Simulation summary

compound & system & theory & remark & result \\
\hline
H-elimination step cyclo[CCH(O)CHCHCH]* → cyclo[CCCH(O)CHCH]* + H* on an Ru(10$\bar{1}$5) slab & - & rev-vdW-DF2 & this method missed its lab check & reaction barrier measured from the adsorbed reactant 0.54 eV \\
reaction TiCpCl2* → TiCpCl* + Cl* on Si-terminated C49-TiSi2(021) (axes a < c < b) & - & r2SCAN+rVV10//rev-vdW-DF2 & the same calculation in rev-vdW-DF2 missed its lab check; the surface itself rearranges; a much lower path may exist & reaction barrier measured from the adsorbed reactant 1.01 eV \\
MoO(C$_{2}$H$_{4}$)Cl$_{2}$(a) → MoOCl$_{2}$(a) + C$_{2}$H$_{4}$(a) on the molybdenum (110) surface & - & optB88-vdW//rev-vdW-DF2 & the same calculation in rev-vdW-DF2 missed its lab check; further bonds break past the saddle & reaction barrier measured from the adsorbed reactant 0.58 eV \\
the reaction SiO* → O* + Si* on Al-terminated Al3Ta(110) & - & optB88-vdW//rev-vdW-DF2 & the same calculation in rev-vdW-DF2 missed its lab check & reaction barrier measured from the adsorbed reactant 0.06 eV; apparent activation barrier, referenced to the gas-phase reactant -2.07 eV \\
the reaction CH3CHC(O)CHCHCHC* → CH2CHC(O)CHCHCHC* + H* on Rh(111) & - & RPBE//rev-vdW-DF2 & - & reaction barrier measured from the adsorbed reactant 0.80 eV \\
reaction Al(N(CH3)2)2(EtCp)* → Al(N(CH3)2)2* + (EtCp)* on Al/Ir-terminated IrAl(110) & - & RPBE//rev-vdW-DF2 & - & reaction barrier measured from the adsorbed reactant 0.60 eV; apparent activation barrier, referenced to the gas-phase reactant -0.40 eV \\
C$_{2}$H$_{5}$(a) → CH$_{3}$(a) + CH$_{2}$(a) on the iridium (111) surface & - & RPBE//rev-vdW-DF2 & - & reaction barrier measured from the adsorbed reactant 1.57 eV \\
the reaction MoOBr* → MoO* + Br* on Si-terminated tetragonal MoSi2(112) & - & RPBE//rev-vdW-DF2 & - & reaction barrier measured from the adsorbed reactant 0.55 eV \\
reaction cyclo[CH2CH2CH2CH2CHCH]* → cyclo[CH2CH2CH2CHCHCH]* + H* on Al-terminated γ-TiAl(110) & - & rev-vdW-DF2 & this method missed its lab check & reaction barrier measured from the adsorbed reactant 1.18 eV; apparent activation barrier, referenced to the gas-phase reactant 0.60 eV \\
reaction Al(C2H5)3* → Al(C2H5)2* + C2H5* on Al/Ni-terminated NiAl(110) precovered with 6.4 CO per nm² & A = 0.94 nm² & optB88-vdW//rev-vdW-DF2 & the same calculation in rev-vdW-DF2 missed its lab check on clean surfaces' barriers; the saddle has no imaginary mode on a rigid slab & reaction barrier measured from the adsorbed reactant 0.41 eV; apparent activation barrier, referenced to the gas-phase reactant -0.59 eV \\
reaction Al(CH3CH(CH2)CH3)I* → Al(CH3CH(CH2)CH3)* + I* on Al-terminated θ-CuAl2(001) & - & optB88-vdW//rev-vdW-DF2 & the same calculation in rev-vdW-DF2 missed its lab check; the top lies below the separated reactants or products & reaction barrier measured from the adsorbed reactant 0.29 eV \\
breakdown of CH$_{3}$C(C)O already adsorbed on cobalt (0001) into CH$_{3}$CO* and adsorbed C & - & rev-vdW-DF2 & this method missed its lab check & reaction barrier measured from the adsorbed reactant 0.78 eV \\